{"formula": "MnGeSe3", "sg": "R-3", "xc": "r²SCAN+rVV10", "size of the Ge NMR quadrupolar coupling C_Q [MHz]": 27.4, "frequency of the uppermost Ge NQR line [MHz]": 4.57, "zz component of the Se electric-field-gradient tensor in its principal axis system [×10²¹ V/m²]": 24.2, "electric field gradient asymmetry η at the selenium nucleus": 0.23}